Crystal, Symmetry, Functional, Calculated band-gap energy [eV]
Li2CuInAs2 (lithium copper indium arsenide), "I-42d, tetragonal", HSE06, 0.68
δ′-SrSiO3, P21/c, GW (G0W0@r2SCAN), 7.84
Fe3AlO6, R3, HSE06, 3.41
Tl3InCl6 (thallium indium chloride), "R-3, rhombohedral", HSEsol, 3.99